Computed values

According to transition-state theory on r2SCAN+rVV10, a single cobalt atom on the (110) face of copper (remark: this method missed its lab check on barriers; the prefactor is assumed, and may be tenfold off) has a per-path rate constant for adatom exchange with a surface atom at 25 °C of 3.8e+06 s⁻¹, a per-path rate constant for adatom exchange with a surface atom at 100 °C of 6.3e+07 s⁻¹, a per-path rate constant for adatom exchange with a surface atom at 250 °C of 1.5e+09 s⁻¹ and a per-path rate constant for adatom exchange with a surface atom at 400 °C of 8.9e+09 s⁻¹.

According to PBEsol ΔSCF on r2SCAN+rVV10 geometries, an F atom (bonded to Si of the surface; one of 3 alike) of reacted ClF3 (split into Cl (on Si) and 3 × F (on Si)) on 2×1-reconstructed Si(100) slab with both atoms of every dimer singly Cl-terminated (adsorbate coverage of 0.85 per nm²) (remark: not checked against measurements; other products may be lower) has a F 1s BE shift (ref. average of the inequivalent Cl-bonded F atoms in ClF3 gas) of -1.53 eV.

At the PBEsol on HSE06 geometries level, N on O's site next to Zn on Ga's site in InGaZnO4 (space group P2/m) (Ga and Zn ordered in rows, charge +3, spin 1/2, on the O site with 1 Ga and 3 In at a mean 2.15 Å, about C1 symmetry, nucleus: In with 5 O at 2.05 to 2.27 Å and 1 N at 2.28 Å, 2.28 Å from the atom with the most spin) (remark: the isotropic part lacks core polarization) shows a ¹¹⁵In isotropic hyperfine constant of 119 MHz and a ¹¹⁵In anisotropic HF coupling A_aniso (A∥ = A_iso + 2A_aniso) of 10.0 MHz.

At the r²SCAN level, an In atom (bonded to 5 O; 2.80 Å from the defect) at interstitial H (charge -1; as a hydroxyl; nearest metals Zn at 2.4 Å, Ga at 2.5 Å, In at 2.6 Å, In at 2.7 Å and In at 2.8 Å) in In-Ga-Zn oxide (amorphous, 5:1:3 metal atomic ratio) (remark: not checked against measurements; a learned potential made the glass; metals trap two of the electrons, and in HSE06 such forms are almost never as stable as charge +1; without the cell's charged background, about 0.2 eV higher per unit of positive charge; with the core hole its sign may differ) shows an initial-state indium 1s core-electron binding energy minus its mean value in the film without defects of -0.11 eV and an initial-state contribution to the In 1s binding energy shift, referenced to the same atom with no defect present of -0.08 eV.